Simulation summary

optB88-vdW gives Pd₈Te in I4/mmm a density of states within about 0.2 eV of the Fermi level of 1.056 states/eV per atom.
hybrid DFT (HSE06) predicts that Tl₂Pb₂S₃ in C2/m ((001) biaxial strain, ε = +2%) has a calculated smallest direct gap of 1.320 eV.
DFT (PBEsol) predicts that Pd5IrAg2 in P2/m has a calculated band gap of 0.00 eV.
SevenNet-0 (machine-learned potential) gives Mn₂RhB₂ in Cmmm (+1.5% shear deformation between [010] and [001]) a lowest optical phonon at the zone centre (negative if imaginary) of 74.65 cm⁻¹.